DFT results

orthorhombic rhodium monosilicide (RhSi) (Pnma), (101)-oriented surface, outer planes as cut: Si/Rh2/Rh2/Si at depths of 0.0/0.2/1.9/2.2 Å, axes: 5.6 × 3.1 × 6.4 Å
functional: optB88-vdW//rev-vdW-DF2
remark: not checked against measurements
vacuum work function: 4.7 eV

RuAl (Pm-3m), (3 -1 1) surface, unreconstructed, vicinal to Al-ended (100), lowest-energy edge termination in PBEsol at midway chemical potentials, whose least coordinated atom is Al with 6 neighbours, stoichiometric
functional: LDA on rescaled PBEsol geometries
remark: not checked against measurements
vacuum work function: 4.2 eV

cobalt disilicide (CoSi₂), (335)-oriented surface, CaF₂ structure, non-reconstructed, cut off-axis from (111), complete Si–Co–Si sandwich atop each terrace, step-edge termination with the third lowest PBEsol energy midway between the Si-rich and Co-rich limits, fewest neighbors on Co (4), 1 fewer Si per edge repeat than bulk and terraces account for
functional: LDA on rescaled PBEsol geometries
remark: not checked against measurements
vacuum work function: 4.8 eV

Ta-doped Cu(100) with 0.25 ML Ta substituted in the surface layer
functional: GGA-PBEsol
remark: the added element's arrangement is assumed
vacuum work function: 4.3 eV

Co(0001) with Mg in a quarter of its top layer
functional: RPBE
remark: the added element's arrangement is assumed
vacuum work function: 3.7 eV

orthorhombic platinum monosilicide (PtSi) (Pnma), (001)-oriented surface, outer planes as cut: Pt/Si/Si/Pt at depths of 0.0/0.7/1.7/2.3 Å, axes: 5.7 × 3.6 × 6.0 Å
functional: rev-vdW-DF2
remark: not checked against measurements
vacuum work function: 5.0 eV
measured: PtSi (Pnma): work function = 5.4 eV (approximate mid-value of reported values)

In-doped Ru(0001) with 0.25 ML In substituted in the surface layer
functional: r²SCAN+rVV10
remark: the slab's magnetism may be an artefact; the added element's arrangement is assumed
vacuum work function: 4.7 eV

VSi2 (P6222), (11-21) surface, outer planes as cut: VSi2/Si/VSi/VSi2 at depths of 0.0/0.3/0.4/1.8 Å
functional: optB88-vdW//rev-vdW-DF2
remark: not checked against measurements
vacuum work function: 4.6 eV
measured: VSi2 (P6222): work function = 3.2 eV (298 K)

orthorhombic titanium monosilicide (TiSi) (Pnma), (011)-oriented surface, outer planes as cut: Ti2/Ti2/Si2/Si2 at depths of 0.0/0.7/1.5/2.1 Å, axes: 6.5 × 3.6 × 5.0 Å
functional: RPBE//rev-vdW-DF2
remark: not checked against measurements
vacuum work function: 3.6 eV

orthorhombic nickel monosilicide (NiSi) (Pnma), (201)-oriented surface, outer planes as cut: Si/Si/Ni/Si at depths of 0.0/0.3/0.6/0.8 Å, axes: 5.2 × 3.4 × 5.6 Å
functional: optB88-vdW//rev-vdW-DF2
remark: not checked against measurements
vacuum work function: 5.0 eV
measured: NiSi (Pnma): work function = 4.82 eV

tetragonal pentamolybdenum trisilicide (Mo₅Si₃) (I4/mcm), (100)-oriented surface, outer planes as cut: Si2/Mo2/Mo2/Si2 at depths of 0.0/0.6/1.0/1.6 Å, axes: 9.7 × 9.7 × 4.9 Å
functional: rev-vdW-DF2
remark: not checked against measurements
vacuum work function: 4.7 eV

orthorhombic Rh₂Si (Pnma), (101)-oriented surface, outer planes as cut: Si/Si/Rh/Rh at depths of 0.0/1.0/1.3/1.5 Å, axes: 5.5 × 3.9 × 7.4 Å
functional: r²SCAN+rVV10//rev-vdW-DF2
remark: not checked against measurements
vacuum work function: 4.8 eV

monoclinic CuAl (C2/m), (100)-oriented surface, outer planes as cut: Al/Al/Cu/AlCu at depths of 0.0/0.3/0.5/1.5 Å, axes: 12.1 × 4.1 × 6.9 Å
functional: rev-vdW-DF2
remark: not checked against measurements
vacuum work function: 4.4 eV

cubic cobalt monosilicide (CoSi) (P2₁3), (301)-oriented surface, outer planes as cut: Co/Si/Si/Si2 at depths of 0.0/0.3/0.4/0.6 Å
functional: r²SCAN+rVV10//rev-vdW-DF2
remark: not checked against measurements
vacuum work function: 4.7 eV
measured: CoSi (P213): work function = 4.87 eV (polycrystal)

Al-doped Ir(111) with 0.25 ML Al substituted in the surface layer
functional: r²SCAN+rVV10
remark: the added element's arrangement is assumed
vacuum work function: 5.4 eV